Computed values

| crystal | system | theory | remark | result |
|---|---|---|---|---|
| adsorbed NH2NH on Ru(10-15) bearing 0.6 preadsorbed 4-isopropyltoluene (p-cymene) molecules per nm² | 1.69 nm² cell, cymene: p-cymene | rev-vdW-DF2 | the search may have missed a lower arrangement of the layer | shortest N-Ru distance (adsorbate N, surface Ru) 2.05 Å; r_max(N–H), adsorbate-internal bonds 1.04 Å; r(N–N) within the adsorbate 1.46 Å |
| H3Si-N(CH3)2 adsorbed on the bare (110) surface of RuO2 | coverage 0.85 per nm², intact | r2SCAN+rVV10 | the slab's magnetism is unchecked; the slab's magnetism is probably much exaggerated; at best metastable, as a reacted form is lower in r2SCAN+rVV10 | shortest adsorbate–surface N–Ru distance 2.30 Å; shortest adsorbate–surface H–Ru distance 1.95 Å; largest Δd(Si-N) on adsorption 0.077 Å; largest Δd(Si-H) on adsorption 0.047 Å; largest Δd(C-N) on adsorption 0.042 Å |